Simulation summary

r²SCAN predicts that orthorhombic NaCuHg2F8 (Cmmm) has a spacing between the uppermost valence band and the next one of like spin of 0.00 eV.
r²SCAN+rVV10 predicts that monoclinic YPuNBr3 (C2/m) has a spacing between the uppermost valence band and the next one of like spin of 0.16 eV.
r²SCAN predicts that cubic PbNpF6 (Fm-3m) has a spacing between the uppermost valence band and the next one of like spin of 0.00 eV and an absolute energy difference between the majority- and minority-spin VBMs of 1.71 eV.
r²SCAN+rVV10 predicts that monoclinic Cu(BF4)2 (C2/m) has a spacing between the uppermost valence band and the next one of like spin of 0.68 eV and an absolute energy difference between the majority- and minority-spin VBMs of 0.81 eV.
r²SCAN predicts that monoclinic Bi2MnS4 (C2/m) has a spacing between the uppermost valence band and the next one of like spin of 0.10 eV.
r²SCAN+rVV10 gives monoclinic C8H10MnN4O6 (P21/c) a spacing between the uppermost valence band and the next one of like spin of 0.12 eV.
r²SCAN+rVV10 gives Tl3Sm3NpS8 (R-3m) a spacing between the uppermost valence band and the next one of like spin of 0.16 eV.
r²SCAN+U gives hexagonal Ba2FeNbO6 (P63/mmc) a spacing between the uppermost valence band and the next one of like spin of 0.00 eV.